Computed values

Q: What does r²SCAN give for a (112) slab of MnRhGe [Pnma]?
A: The work function is 4.59 eV.

Q: What does r²SCAN give for Sc5Pd9ZnSn4 [I-4]?
A: The density is 8.47 g/cm³, the energy above competing phases is 2 meV/atom, the cohesive energy is 4.62 eV/atom and the states at Fermi level is 0.48 per eV per atom.

Task: estimate the r²SCAN result for a (110) slab of Hf2RuPdAs2 [I-42d].
Answer: work function 3.95 eV

Task: estimate the r²SCAN+rVV10 result for a (10-14) slab of K2H(CN) [R3m].
Answer: surface energy 0.19 J/m2

Q: What does r²SCAN give for a (103) slab of Sr2TeF2 [I4/mmm]?
A: The ionization energy is 3.41 eV.

Q: What does r²SCAN give for the (100) surface of Mg2SiO4 [Fd-3m]?
A: The ionization energy is 7.76 eV.

Q: What does r²SCAN give for Mg3Ta5Si4N14 [P3m1]?
A: The formation energy is -1.23 eV/atom.

Task: estimate the r²SCAN result for Na13Nb4O17 [P-1] (element: O, face: (0 1 0)).
Answer: energy of a vacancy of O in a face 3.53 eV

Q: What does r²SCAN give for the point defect H_i in Mg3InTe4 [Pm-3m] (remark: in a cell of 8 atoms)?
A: The binding energy of one added H atom is -0.31 eV and the volume that one added H atom takes up is 57.6 Å³.

Q: What does LDA give for ScCu4P2 [P42/mnm]?
A: The shear modulus is 69 GPa and the Young's modulus is 181 GPa.

Task: estimate the r²SCAN+rVV10 result for Tl6W2TeO18 [P42/mnm].
Answer: density 9.32 g/cm³, energy above competing phases 81 meV/atom and cohesive energy 4.42 eV/atom

Q: What does r²SCAN+rVV10 give for Hg2AlBr2Cl3 [P21]?
A: The shear modulus is 6 GPa and the Young's modulus is 16 GPa.

Task: estimate the r²SCAN result for FeCo4Ga5 [P4/mmm].
Answer: shear modulus 86 GPa and Young's modulus 220 GPa

Q: What does r²SCAN give for Rb3GdSc2O6 [I-42d]?
A: The shear modulus is 15 GPa and the Young's modulus is 40 GPa.

Q: What does G₀W₀@r²SCAN (with r²SCAN's spin-orbit coupling added) give for Cd15ZnSe16S16 [R3]?
A: The computed least direct gap by G0W0 with spin-orbit coupling is 2.25 eV and the computed excess of the least direct gap over the band gap by G0W0 with spin-orbit coupling is 0.25 eV.

Task: estimate the DD-r²SCANH with spin-orbit coupling result for Zr3GeO8 [I-42m].
Answer: computed band gap 6.48 eV

Task: estimate the r²SCAN result for the (101) surface of NiGa4 [I4/mmm] (no spin).
Answer: surface energy 0.87 J/m2

Task: estimate the r²SCAN result for a (201) slab of Ti6Ru6OsAl [C2/m].
Answer: surface energy 3.11 J/m2

Task: estimate the r²SCAN result for Sc3Zr6C8 [P-31m] (remark: the magnetic order is undecided).
Answer: largest atomic moment 0.03 μB, magnetisation 0.04 T and size of the spin polarisation at Fermi level 52 %

Task: estimate the r²SCAN result for Pt3Tl2Ga [P6/mmm].
Answer: formation energy -0.36 eV/atom

Task: estimate the r²SCAN result for Ti13Si3B20 [P-6m2].
Answer: shear modulus 211 GPa and Young's modulus 482 GPa

Task: estimate the r²SCAN result for Zr5ZnSn3 [P63/mcm].
Answer: net magnetic moment 0.00 μB/atom

Task: estimate the r²SCAN result for Y2Ru2O7 [Fd-3m].
Answer: volume 11.9 Å³/atom

Task: estimate the r²SCAN result for Ti2Co5Al3 [R-3m].
Answer: computed band gap 0.00 eV

Task: estimate the r²SCAN+rVV10 result for Sn12Ta5Se22 [P1].
Answer: volume 24.9 Å³/atom

Q: What does HSE give for TlAgV2O7 [C2]?
A: The formation energy is -1.71 eV/atom.

Task: estimate the r²SCANh result for Bi8Ga14HfRuO36 [P2].
Answer: computed band gap 1.67 eV

Task: estimate the r²SCAN result for a (201) slab of LaCu3Al2 [Cmmm].
Answer: surface energy 1.37 J/m2

Task: estimate the r²SCANh result for Ga4AsP3 [P-43m].
Answer: computed least direct gap 2.03 eV, computed band gap with spin-orbit coupling 1.98 eV, density 4.47 g/cm³ and energy above competing phases 7 meV/atom
As measured, GaP0.75As0.25 (alloy, F-43m) has a band gap of 2.12 eV (300 K, indirect, single-crystal epitaxial film, optical measurement).

Task: estimate the r²SCAN result for SrMg3Rh2 [P6/mmm].
Answer: volume 20.9 Å³/atom

Q: What does GGA-PBEsol give for La2Au [Pnma]?
A: The density is 9.09 g/cm³, the energy above competing phases is -5 meV/atom and the states at Fermi level is 0.98 per eV per atom.

Q: What does HSE give for LiSc2(SH)S3 [Pm]?
A: The computed least direct gap is 2.76 eV.